[r2SCAN meta-GGA] orthorhombic Ta3Ru in Immm, no. 71 (remark: without LO-TO splitting): highest optical phonon frequency at Γ = 214 cm^-1
[rVV10] Hf2PtSe3Te3 in Cm, -1% uniaxial strain along [010] (remark: without LO-TO splitting): highest optical phonon frequency at Γ = 204 cm^-1
[DFT (PBEsol)] orthorhombic ordered Mg0.5Zn0.5S in Pna2_1, no. 33, under biaxial strain of +1% in the (001) plane: wavenumber of the lowest-lying optical phonon at the Brillouin zone centre (negative if imaginary) = 71.70 cm^-1, orientationally averaged electronic relative permittivity ε_r,∞ = 4.984, orientationally averaged refractive index in the long-wavelength limit = 2.232
[PBEsol+U+D3(BJ)-ATM] monoclinic CdV2O6 in C2/m, no. 12: orientationally averaged electronic relative permittivity ε_r,∞ = 4.562, orientationally averaged refractive index in the long-wavelength limit = 2.136
[r2SCAN meta-GGA] hexagonal CuYSn in P6_3mc, no. 186: electronic density of states near the Fermi level (within about 0.2 eV) = 0.138 states/eV per atom
[HSE06 hybrid DFT] monoclinic SrGa4O7 in C2/c, no. 15: calculated E_g (direct) = 4.385 eV
[DFT-LDA] orthorhombic Rb2VCl3F in Immm, no. 71, uniaxial [001] strain of +0.8% (remark: not the ground state): calculated energy gap = 0.00 eV
[HSE06 hybrid DFT] rhombohedral ordered Cd0.25Zn0.75Se0.5Te0.5 in R3m, no. 160: calculated energy gap = 0.90 eV
[DFT (PBEsol)] trigonal TaTi5C6 in P-3m1, no. 164: calculated energy gap = 0.00 eV
[EAM (force field)] WTaCu2 in P-6m2 (remark: without LO-TO splitting): highest optical phonon frequency at Γ = 224 cm^-1
[DFT (PBEsol)] LaAlSe2 in Pmn21: low-frequency dielectric constant = 27.2
[optB86b-vdW] monoclinic Zr8AgAuIn2 in C2/m, no. 12, under biaxial strain of +2% in the (001) plane: calculated energy gap = 0.00 eV